Simulation summary

* La2Ru4GeSb3 (space group P-4m2): SevenNet-0 (machine-learned potential) shear modulus (Hill average) 26.00 GPa, Young's modulus (Hill average) 72.93 GPa, elastic constant C11 160.6 GPa, elastic constant C12 97.93 GPa, elastic constant C13 113.9 GPa, elastic constant C33 150.3 GPa
* Pt2Ni9Ge (space group I4/mmm), I4/mmm order with 67% unlike pairs: r2SCAN+rVV10 density of states within about 0.4 eV of the Fermi level 0.916 states/eV per atom, spin polarisation near the Fermi level -56.22 %, largest spin moment on one atom 0.826 μB